{"formula": "otherwise H-terminated Si(001)-(2×1) with rebonded SB steps", "case": "reaction GeCl4(g) → GeCl3* + Cl* (dissociative adsorption) at two neighbouring rebonded atoms at a step's foot (bare Si and bare Si), 4.73 nm² supercell", "xc": "RPBE//r2SCAN+rVV10", "remark": "not checked against measurements", "ΔE_ads before reaction (negative if bound) [eV]": 0.24, "energy change on going from the separated reactants to the product [eV]": -2.50}
{"formula": "4H-SiC(0001), with one OH on each top Si atom", "case": "reaction O-H* + Hf(NMe2)4 → O-Hf(NMe2)3* + HNMe2 (first ligand exchange), 0.98 nm² supercell", "xc": "HSE06-D3(BJ)//r2SCAN+rVV10", "remark": "not checked against measurements; on the hexagonally stacked one of this polytype's two terraces", "ΔE_ads before reaction (negative if bound) [eV]": -0.85, "reaction energy at the most stable site found, from separated reactants to separated products [eV]": -2.03}
{"formula": "hydroxylated wurtzite ZnO(0001), with 5.6 bridging OH per nm²", "case": "reaction O-H* + GaMe3 → O-GaMe2* + CH4 (first ligand exchange), 1.08 nm² cell", "xc": "r2SCAN+rVV10", "remark": "not checked against measurements; a more strongly bound state lies off this path; the polar slab has an unscreened field", "ΔE_ads before reaction (negative if bound) [eV]": -1.50}
{"formula": "amorphous SiO₂ with a surface F coverage of 4.1 nm⁻²", "case": "etch step (*O)2SiF2 + CF4(g) → (*O)SiF3 + *OCF3 (CF4 breaking the Si-O back bond), at the Si atom initially bonded to two F (1.56, 1.58 Å) and two O (1.60, 1.61 Å), 1.61 Å bond cleaved, 1.45 nm² surface cell", "xc": "HSE06-D3(BJ)//r2SCAN+rVV10 with a CCSD(T) cluster correction", "remark": "not checked against measurements; one patch of a glass that a learned potential made; one site of one small amorphous model; the surface is metastable, as it has a lower form", "energy of adsorption before reaction (negative = favourable) [eV]": -0.22, "E_rxn (product minus isolated reactants) [eV]": 0.13}